Simulation summary

We ran r2SCAN on the 193Ir Mössbauer effect in ScNiIrAl (F-43m) and found that its isomer shift (IS) at the Ir site relative to Ir metal is 1.17 mm/s and its ΔEQ(Ir) is 0.00 mm/s.
When the 193Ir Mössbauer spectrum of Hf2ZrIrAg2Al3 (Amm2) is calculated with r2SCAN, the isomer shift (IS) at the Ir site relative to Ir metal is 1.39 mm/s.
When the 193Ir Mössbauer spectrum of IrPtB (P21/m) is calculated with r2SCAN, the isomer shift (IS) at the Ir site relative to Ir metal is -0.24 mm/s.
We ran r2SCAN on the 193Ir Mössbauer effect in Li3Cd2IrO6 (C2/m) and found that its isomer shift (IS) at the Ir site relative to Ir metal is 0.02 mm/s.
When the 193Ir Mössbauer effect in SrIrPd2Ga4 (R-3m) is calculated with r2SCAN, the isomer shift (IS) at the Ir site relative to Ir metal is -0.61 mm/s.
When the 193Ir Mössbauer effect in Ni5Ir (P-62m) is calculated with r2SCAN, the isomer shift (IS) at the Ir site relative to Ir metal is 0.99 mm/s.
We ran r2SCAN on the 193Ir Mössbauer effect in Li4RhIrGa2 (P-4m2) and found that its isomer shift (IS) at the Ir site relative to Ir metal is 0.74 mm/s.
We ran r2SCAN on the 193Ir Mössbauer effect in Rh3IrAl4 (Pmmm) and found that its isomer shift (IS) at the Ir site relative to Ir metal is -0.45 mm/s.
When the 193Ir Mössbauer spectrum of Sr2RuIrSi2 (P-4m2) is calculated with r2SCAN, the isomer shift (IS) at the Ir site relative to Ir metal is 0.13 mm/s.
When the 193Ir Mössbauer effect in CaIrGa3Al (Pmma) is calculated with r2SCAN, the isomer shift (IS) at the Ir site relative to Ir metal is 0.34 mm/s.
When the 193Ir Mössbauer effect in FeNi14Ir (Amm2) is calculated with r2SCAN, the isomer shift (IS) at the Ir site relative to Ir metal is 1.22 mm/s.
We ran r2SCAN on the 193Ir Mössbauer effect in Sc2IrPtIn4 (Amm2) and found that its isomer shift (IS) at the Ir site relative to Ir metal is 0.35 mm/s.
We ran r2SCAN on the 193Ir Mössbauer effect in W2RhIr (Pmm2) and found that its isomer shift (IS) at the Ir site relative to Ir metal is 1.04 mm/s.
When the 193Ir Mössbauer effect in Sc2RhIr (P4/mmm) is calculated with r2SCAN, the isomer shift (IS) at the Ir site relative to Ir metal is 1.16 mm/s.
When the 193Ir Mössbauer spectrum of Fe2Ni3Ir2 (C2/m) is calculated with r2SCAN, the isomer shift (IS) at the Ir site relative to Ir metal is 0.72 mm/s.
When the 193Ir Mössbauer spectrum of In2Ir2O7 (Fd-3m) is calculated with r2SCAN, the isomer shift (IS) at the Ir site relative to Ir metal is -0.78 mm/s.
When the 193Ir Mössbauer effect in Ca3Ir2Si3 (Cmcm) is calculated with r2SCAN, the isomer shift (IS) at the Ir site relative to Ir metal is 1.22 mm/s.
We ran r2SCAN on the 193Ir Mössbauer spectrum of LaNiIrGe2 (I-4m2) and found that its isomer shift (IS) at the Ir site relative to Ir metal is -0.07 mm/s.
When the 193Ir Mössbauer effect in LaYIr2Ge4 (Immm) is calculated with r2SCAN, the isomer shift (IS) at the Ir site relative to Ir metal is 0.17 mm/s.
When the 193Ir Mössbauer spectrum of VRh6Ir (P4/mmm) is calculated with r2SCAN, the isomer shift (IS) at the Ir site relative to Ir metal is 0.72 mm/s.
When the 193Ir Mössbauer spectrum of Ca2NiIrSn4 (Amm2) is calculated with r2SCAN, the isomer shift (IS) at the Ir site relative to Ir metal is -0.35 mm/s.
When the 193Ir Mössbauer effect in Rh5IrPt6 (Immm) is calculated with r2SCAN, the isomer shift (IS) at the Ir site relative to Ir metal is -0.23 mm/s.
We ran r2SCAN on the 193Ir Mössbauer spectrum of Ba2IrO6 (P63mc) and found that its isomer shift (IS) at the Ir site relative to Ir metal is 2.51 mm/s.
When the 193Ir Mössbauer spectrum of IrNb3S6 (P6322) is calculated with r2SCAN, the isomer shift (IS) at the Ir site relative to Ir metal is -1.49 mm/s.
We ran r2SCAN on the 193Ir Mössbauer effect in HfRuIrAl (F-43m) and found that its isomer shift (IS) at the Ir site relative to Ir metal is 0.23 mm/s and its ΔEQ(Ir) is 0.00 mm/s.
When the 193Ir Mössbauer spectrum of La5Ir2Sb (I4/mcm) is calculated with r2SCAN, the isomer shift (IS) at the Ir site relative to Ir metal is 2.55 mm/s.
We ran r2SCAN on the 193Ir Mössbauer effect in CaIrAs (P2_13) and found that its isomer shift (IS) at the Ir site relative to Ir metal is 0.64 mm/s.
When the 193Ir Mössbauer spectrum of NiIrB (Fdd2) is calculated with r2SCAN, the isomer shift (IS) at the Ir site relative to Ir metal is 0.24 mm/s.
We ran r2SCAN+rVV10 on the 193Ir Mössbauer effect in BaCaIrGa (R3m) and found that its isomer shift (IS) at the Ir site relative to Ir metal is 1.26 mm/s.
We ran r2SCAN on the 193Ir Mössbauer effect in ZrTiIr (Pnma) and found that its isomer shift (IS) at the Ir site relative to Ir metal is 2.58 mm/s.
We ran r2SCAN+rVV10 on the 193Ir Mössbauer effect in BaSrIrSi (R3m) and found that its isomer shift (IS) at the Ir site relative to Ir metal is 1.24 mm/s.
We ran r2SCAN on the 193Ir Mössbauer effect in Sr3IrGe3 (Cmcm) and found that its isomer shift (IS) at the Ir site relative to Ir metal is -0.12 mm/s.